Computed values

Calculations on rhombohedral Al7P4Sb3 (space group R3, No. 146) (-3% (11-20) biaxial strain, out-of-plane dimension fixed) with PET-OMat-S (machine-learned potential) yield a ΔE vs. the undeformed cell of 23.17 meV atom⁻¹ and an average in-plane stress (tensile positive) of -5.399 GPa. With PET-MAD-S 1.6 (machine-learned potential), we obtain for cubic NaCaP (space group F-43m, No. 216) a G_Hill of 27.22 GPa, an aggregate Young's modulus Y (VRH) of 66.45 GPa, a C11 of 83.39 GPa, a C12 of 17.82 GPa, a C44 of 24.03 GPa and a νH of 0.221. Calculations on tetragonal YNbO4 (pressurized to 4 GPa) with DFT (r2SCAN) yield a volumetric strain of -2.676 %. With DFT (r2SCAN), we obtain for orthorhombic Ge3SeTe2 (space group Pmmn, No. 59) (remark: doubtful) a distance from tellurium to the furthest atom in its first coordination sphere of 3.124 Å. With PET-MAD-S 1.6 (machine-learned potential), we obtain for trigonal Rb2Cd2PAs (space group P3m1, No. 156) a bulk modulus of 27 GPa. With DFT (r2SCAN), we obtain for tetragonal MnPd2Ag (space group P4/mmm, No. 123) (pressurized to 16 GPa) a V/N of 14.2 Å³ per atom. Calculations on tetragonal BaPbUCoO6 (space group P4/nmm, No. 129) with TM yield a largest single-site spin moment (m_max) of 2.142 μB. With hybrid DFT (HSE06), we obtain for monoclinic Tl2RuCl2Br4 (space group C2/m, No. 12) ((010) biaxial strain, ε = -0.75%) a magnetic moment per atom of 0.22 μB per atom. Calculations on Mg2Cd2ZnS5 (space group P1) (P1 order with 60% unlike pairs) with mBEEF (remark: doubtful: it includes the strain energy of another functional's geometry) yield a ΔEf of -1.13 eV/atom. Calculations on monoclinic CuNbO3 (space group C2/m, No. 12) (+4.5% axial strain along [100] at fixed cross-section) with DFT (r2SCAN) yield a ΔE vs. the undeformed cell of 8.096 meV atom⁻¹ and an axial stress under uniaxial loading (tensile positive) of 4.725 GPa. Calculations on NiAs-type BaO (space group P63/mmc, No. 194) ((11-20) biaxial strain, ε = -1.6%) with DFT (LDA) yield a strong-absorption onset (α = 10 μm⁻¹) of 3.610 eV, a reflectance (589 nm) of 16.27 %, a n at 589 nm of 2.352, an extinction coefficient at 589 nm of 0.000, a n at 193 nm of 2.285 and an extinction coefficient at 193 nm of 1.359. In experiments on unstrained BaO (cubic, Fm-3m), the refractive index is 1.9841 (single crystal, at 589 nm, 298 K). Calculations on C2H6N10S2 (space group P-1) (at 3 GPa) with HSE06+D3(BJ) yield a calculated Eg of 3.20 eV. Calculations on trigonal Ga2AlBP3Sb (space group P3m1, No. 156) with DFT (r2SCAN) yield a V/N of 20.0 Å³ per atom. With rev-vdW-DF2, we obtain for monoclinic Sn3TiSSe7 (space group Cm, No. 8) a ΔEf of -0.51 eV/atom. With PBE+U, we obtain for RbMnGeO4 (space group Pna21) a magnetic moment per atom of 0.00 μB per atom. Calculations on Fr2PdH4 (space group I4/mmm) with PET-MAD-S 1.6 (machine-learned potential) yield a V/N of 27.2 Å³ per atom.